First-principles data

r²SCAN+rVV10 gives an O atom (in C11H10Co2O5; bonded to C, and to Hf of the surface; one of 2 alike) of the adsorbed product of the step CCTBA → CO* + C11H10Co2O5* (CCTBA dissociates at its Co-C bond) on clean m-HfO2(-111) (surface concentration Γ = 0.76 nm⁻²) (remark: the product may have lower forms) a bond distance R(O–C) of 1.16 Å, a length of the O-Hf bond to the substrate of 2.39 Å and a z coordinate relative to the highest non-hydrogen atom of the slab without adsorbate of 1.0 Å.
rev-vdW-DF2 on r²SCAN+rVV10 geometries predicts that the reaction Zn-O + HBr → Zn-Br + H-O of one molecule with one Zn-O bond in amorphous InGaZnO4 (mean over 3 typical bonds) (remark: the same calculation in r2SCAN+rVV10 missed its lab check on reaction energies; a learned potential made the glass; the search is unsure in glasses with a metal; at some sites the attacked bond doesn't fully break; at some sites it includes a lasting rearrangement of the glass) has an overall reaction energy from the free gas molecule and guest-free glass to the product (negative if downhill) of 1.37 eV.